DFT results

Crystal & Space group & System & Theory & Largest local magnetic moment (spin contribution) [μB] \\
\hline
monoclinic O$_4$TaTi(010) slab & P2/c & 16.9 Å thick film & hybrid DFT (HSE06) & 0.763 \\
AgInGeS4 & I-4 & Sn substituting for In, 1 in 5 & WC & 0.131 \\
monoclinic Ce$_2$CuMg$_4$Pt & Pm & - & DFT (PBEsol) & 0.740 \\
monoclinic FeRbS$_2$(001) slab & C2/c & 9.5 Å thick film & DFT-LDA & 1.981 \\